DFT results

CsSbCl6 [No. 148] ((0001) in-plane biaxial strain of +2.4%, no out-of-plane cell relaxation) was studied in r²SCAN+D3(BJ)-ATM (remark: without LO-TO splitting), where its highest zone-center phonon frequency equals 323 cm-1. AlVO4 [P2/c] was studied in rev-vdW-DF2+U, where its calculated band gap equals 1.87 eV.